Simulation summary

At the rev-vdW-DF2 level, IBr$_{3}$ (space group P-1, no. 2) (fixed ICl$_{3}$ cell) (remark: doubtful) shows an average electron effective mass of 0.38 m₀. According to DFT (LDA), C$_{28}$H$_{12}$F$_{4}$N$_{4}$O$_{2}$S$_{2}$ (space group P-1, no. 2) (remark: doubtful: the gap is so narrow that the bands may be inverted) has an average electron effective mass of 1.70 m₀. At the DFT-r2SCAN level, Ba$_{2}$NiO$_{4}$ (space group Fd-3m, no. 227) shows a total magnetic moment per atom of 0.57 Bohr magnetons per atom. According to optB88-vdW, In$_{2}$AlN$_{2}$Sb (space group P-3m1, no. 164) has an electronic DOS in a window of about ±0.2 eV centered on the Fermi energy of 0.177 states/eV per atom. According to r2SCAN+rVV10, SnGe$_{6}$Se$_{3}$Te$_{4}$ (space group R3m, no. 160) ((0001) in-plane biaxial strain of +0.75%) has an ε$_{zz}$ (z normal to the (0001) plane) of -0.894 %. According to DFT-r2SCAN, Ta4VWMn2 (space group P4/mmm) (+3% biaxial strain in the (001) plane) has a calculated energy gap of 0.00 eV. At the WC level, Mg3LiHg2 (space group P4/mmm) shows an E$_{form}$ of -0.31 eV per atom. According to MACE-MPA-0 (machine-learned potential), Ta$_{6}$FeBi$_{2}$ (space group P-62m, no. 189) (fixed Ta$_{6}$FeSb$_{2}$ cell) has a K$_{0}$ of 238 GPa. At the DFT-r2SCAN level, Na2YBiTe4 (space group P2/m) shows a cell volume per atom of 32.4 Å^3/atom. At the optB88-vdW level, ordered GeTe$_{0.75}$Se$_{0.25}$ (space group Pm-3m, no. 221) shows a calculated energy gap of 0.00 eV. At the PET-OMat-S (machine-learned potential) level, TiRu3 (space group Imm2) (remark: without LO-TO splitting) shows an ω$_{max}$(Γ) of 220 cm^-1. At the DFT (LDA) level, MnAl$_{6}$Ge$_{2}$ (space group P-62m, no. 189) shows an electronic DOS in a window of about ±0.2 eV centered on the Fermi energy of 0.380 states/eV per atom. According to DFT-r2SCAN, monoclinic ZrO2 (space group P21/c) (+6.75% shear strain between [100] and [010]) has an elastic strain energy of 21.92 meV/atom and a shear stress τ of 8.690 GPa. At the rev-vdW-DF2 level, HgB$_{2}$C$_{8}$N$_{8}$ (space group P-3m1, no. 164) (pressurized to 1.5 GPa) shows a cell volume per atom of 15.5 Å^3/atom. At the DFT-PBEsol level, rock-salt CsH (space group Fm-3m) shows a polycrystalline shear modulus in the Voigt-Reuss-Hill approximation of 7.49 GPa, a Young's modulus E in the Hill approximation of 18.02 GPa, a C$_{11}$ of 26.26 GPa, a C$_{12}$ of 2.01 GPa and a C$_{44}$ of 5.37 GPa. According to r2SCAN+rVV10, B2 TiIr (pressurized to 8 GPa) has a reflectivity R(λ = 589 nm) of 41.57 %, a n(589 nm) of 3.514, an optical extinction coefficient at a wavelength of 589 nm of 1.919, a n(193 nm) of 1.019 and an optical extinction coefficient at a wavelength of 193 nm of 2.812.